At the rev-vdW-DF2 level, TaMoRu3Ag3 (space group P-6m2) shows an electronic density of states near the Fermi level (within about 0.2 eV) of 0.838 states/eV per atom.

At the optPBE-vdW level, Ag4Si (space group Cmmm) shows an electronic density of states near the Fermi level (within about 0.2 eV) of 0.362 states/eV per atom.

At the v2-sregTM level, BaLaCd2Sn2 (space group P-3m1) shows an electronic density of states near the Fermi level (within about 0.2 eV) of 0.487 states/eV per atom.

According to LDA, HfZrSe2Te2 (space group Pm) has an electronic density of states near the Fermi level (within about 0.2 eV) of 0.235 states/eV per atom.

According to sX-LDA, anti-NiAs-type RhB has an electronic density of states near the Fermi level (within about 0.2 eV) of 0.103 states/eV per atom.

At the OFR2 level, ScTiAg8 (space group P4/m) shows an electronic density of states near the Fermi level (within about 0.2 eV) of 0.291 states/eV per atom.

According to PBEsol, HfInTe2 (space group R-3m) has an electronic density of states near the Fermi level (within about 0.2 eV) of 0.543 states/eV per atom, a mean Fermi speed of 6.110 10⁵ m/s, a stiffness matrix element C11 of 48.34 GPa, a stiffness matrix element C12 of 8.74 GPa, a stiffness matrix element C13 of 15.16 GPa and a stiffness matrix element C33 of 74.86 GPa.

At the HSE06 level, Mo3B2 (space group P4/mbm) shows an electronic density of states near the Fermi level (within about 0.2 eV) of 0.409 states/eV per atom.

According to SCAN+rVV10, HfRh2Zn (space group Fm-3m) has an electronic density of states near the Fermi level (within about 0.2 eV) of 0.140 states/eV per atom.

At the r2SCAN level, YRu2B2 (space group I4/mmm) shows an electronic density of states near the Fermi level (within about 0.2 eV) of 0.386 states/eV per atom, a Hill-averaged shear modulus G_H of 58.22 GPa, a Young's modulus E in the Hill approximation of 151.6 GPa, a stiffness matrix element C11 of 277.6 GPa, a stiffness matrix element C12 of 111.5 GPa and a stiffness matrix element C13 of 53.59 GPa.

According to PBEsol, CuNbAl2 (space group P4/mmm) (constrained to the TiNbAl2 lattice) has an electronic density of states near the Fermi level (within about 0.2 eV) of 0.311 states/eV per atom and a mean Fermi speed of 5.361 10⁵ m/s.

At the SCAN level, Zr3Ga (space group Pm-3n) (on the lattice of Ti3Ga) shows an electronic density of states near the Fermi level (within about 0.2 eV) of 0.926 states/eV per atom.

At the rSCAN level, AgTeF6 (space group Fm-3m) shows an electronic density of states near the Fermi level (within about 0.2 eV) of 0.173 states/eV per atom.

According to optB88-vdW, YScTa (space group I4mm) has an electronic density of states near the Fermi level (within about 0.2 eV) of 1.194 states/eV per atom and a mean Fermi speed of 2.721 10⁵ m/s.

At the rVV10 level, Si2Se (space group Cmcm) (at 2 GPa) shows an electronic density of states near the Fermi level (within about 0.2 eV) of 0.036 states/eV per atom.

According to rev-vdW-DF2, Ba2N2F (space group C2/c) (under biaxial strain of -1% in the (001) plane) has an electronic density of states near the Fermi level (within about 0.2 eV) of 0.358 states/eV per atom.

At the HSE06 level, Pd4AuSn (space group C2/m) (-0.75% uniaxial strain parallel to [001]) shows an electronic density of states near the Fermi level (within about 0.2 eV) of 0.298 states/eV per atom, an E_strained − E_unstrained of 0.235 meV/atom and a uniaxial stress (tension positive) of -0.667 GPa.

At the OFR2 level, CaCu2Zn2B (space group P4/mmm) (on the lattice of CaRu2Zn2B) shows an electronic density of states near the Fermi level (within about 0.2 eV) of 0.264 states/eV per atom.

In the lab, Fe3Ga (Fm-3m) shows an ordered moment of 1.5 μB (for Fe, 298 K, site A). According to r2SCAN+SOC, D03 Fe3Ga has an electronic density of states near the Fermi level (within about 0.2 eV) of 0.905 states/eV per atom, a maximum atom-resolved spin moment of 2.678 Bohr magnetons and a max. abs. orbital moment on a single atom of 0.075 Bohr magnetons.

According to AM05, Nb2InC (space group R3m) has an electronic density of states near the Fermi level (within about 0.2 eV) of 0.409 states/eV per atom and a mean Fermi speed of 4.561 10⁵ m/s.

At the r2SCAN+SOC level, WRu3Si4 (space group R3) shows an electronic density of states near the Fermi level (within about 0.2 eV) of 0.521 states/eV per atom.

According to r2SCAN, LaAu4Zn (space group F-43m) has an electronic density of states near the Fermi level (within about 0.2 eV) of 0.547 states/eV per atom, a ħω_p (directional average) of 4.022 eV and an orientation-averaged ρλ product of 14.36 10⁻¹⁶ Ω m².

According to PBEsol, NiAs-type ScTe (space group P63/mmc) has an electronic density of states near the Fermi level (within about 0.2 eV) of 0.797 states/eV per atom.

At the PBEsol level, ordered Ta0.5Nb1.5CSb (space group P3m1) shows an electronic density of states near the Fermi level (within about 0.2 eV) of 0.543 states/eV per atom, a Hill-averaged shear modulus G_H of 85.20 GPa, a Young's modulus E in the Hill approximation of 222.6 GPa, a stiffness matrix element C11 of 272.9 GPa, a stiffness matrix element C12 of 124.7 GPa and a stiffness matrix element C13 of 161.8 GPa.